At the GGA-PBEsol level, ScRuAl5 in P4/mmm shows a density of electronic states g(E) within roughly 0.2 eV on either side of the Fermi level of 0.371 states/eV per atom, an arithmetic mean of the Voigt and Reuss shear moduli of 67.84 GPa, an E_VRH of 168.0 GPa, a C11 of 206.8 GPa, a C12 of 37.89 GPa and a C13 of 72.29 GPa.
At the PET-MAD-S 1.6 (machine-learned potential) level, Ag2Pt2Ga in Immm shows a frequency of the lowest Γ-point optical mode (negative values denote imaginary frequencies) of 37.93 cm^-1.